DFT results

Within DFT (r2SCAN), TbNiGa2 (space group Cmcm) is found to have a C44 of 55.0 GPa, a C55 of 97.1 GPa and a C66 of 43.1 GPa.
Within r2SCAN+rVV10, BiCl<sub>6</sub>Cs<sub>2</sub>Li (space group Fm-3m, cubic) is found to have a highest-frequency Cl NQR line of 9.68 MHz.
Within DFT (r2SCAN), CInLa<sub>4</sub> (space group Cmcm, orthorhombic) is found to have a calculated band gap of 0.00 eV.
InNZr<sub>3</sub> (space group Pmmm, orthorhombic) was studied in DFT (r2SCAN), where its closest Zr–N contact distance equals 2.19 Å and its closest Zr–In contact distance equals 3.20 Å.
Within r2SCAN+U, F<sub>6</sub>FeSr<sub>2</sub> (space group P2<sub>1</sub>/c, monoclinic) is found to have a C44 of 29.4 GPa, a C55 of 21.3 GPa, a C66 of 30.4 GPa, a C15 of -0.4 GPa, a C25 of -0.8 GPa and a C35 of 7.6 GPa.
Ga<sub>2</sub>Ru<sub>4</sub>ScZn (space group P4/mmm, tetragonal) was studied in DFT (r2SCAN), where its volume-normalized absorption cross section of a small nanosphere in water (400–700 nm) equals 16 μm²/μm³ and its volume-normalized absorption cross section of a small nanosphere in water (700–1350 nm) equals 6.9 μm²/μm³.
Within r2SCAN+U, Cr2SnGeO8 (space group C2/m) is found to have an effective electron mass at 12° to the [101] direction of 0.43 m_e, a conduction-band effective mass along b of 3.0 m_e and an effective electron mass at 8° to the [10−1] direction of 5.4 m_e.
Rb₂KAlCl₆ (space group Fm3̄m) was studied in r2SCAN+rVV10, where its valence-band separation E<sub>v1</sub> − E<sub>v2</sub> equals 0.00 eV.
Within r2SCAN + SOC, BaCd<sub>2</sub>H<sub>8</sub>K<sub>2</sub> (space group R-3m, rhombohedral) is found to have a spin-orbit-induced spin splitting in the valence band of 0.00 meV, a coefficient α of the SOC-induced valence-band spin splitting of 0.00 eV Å, a spin splitting of the conduction band of 0.00 meV and a spin-splitting parameter α of the conduction band of 0.00 eV Å.
Within DFT (r2SCAN), Tm<sub>2</sub>Zn<sub>17</sub> (space group R-3m, rhombohedral) is found to have a Zn–Zn nearest-neighbor distance of 2.50 Å and a closest Tm–Zn contact distance of 3.04 Å.
CaSc<sub>3</sub>Se<sub>4</sub> (space group P4/mmm, tetragonal) was studied in DFT (r2SCAN), where its Re ε<sub>r</sub> at 633 nm wavelength equals -1.6 and its ε″(633 nm) equals 1.7.
Ba<sub>2</sub>HfO<sub>6</sub>Ru (space group Fm-3m, cubic) was studied in DFT (r2SCAN), where its B/G equals 1.90, its v<sub>l</sub> equals 6.15 km/s, its transverse speed of sound equals 3.42 km/s, its average speed of sound equals 3.81 km/s, its Debye temperature (Θ<sub>D</sub>) equals 474 K and its κ<sub>min</sub> equals 1.3 W/(m K).